First-principles data

* ordered GaP$_{0.8}$Sb$_{0.2}$ (Imm2): PET-MAD-S 1.6 (machine-learned potential) elastic-constant Debye temperature T$_D$ 371.9 K
* TiRu2In (Fm-3m): DFT (PBEsol) elastic-constant Debye temperature T$_D$ 376.4 K